Compound  Symmetry  System  Theory  Remark  Result
Ti2MoSi6  C222  (001) surface, 13.0 Å film  GGA-PBE  -  work function φ 3.72 eV
NiAgCu$_2$Al$_2$  P4mm  -  GGA-PBE  -  calculated bandgap 0.00 eV
Zn$_2$PI  R3m  isolated sheet, 1 ML  PBE+D3  doubtful  valence band maximum below the vacuum level 4.47 eV
(110)-oriented HfZrC$_2$ surface  P4/mmm  slab thickness = 11.5 Å  rev-vdW-DF2  doubtful: it includes the strain energy of another functional's geometry  surface energy per unit area 1.99 J m-2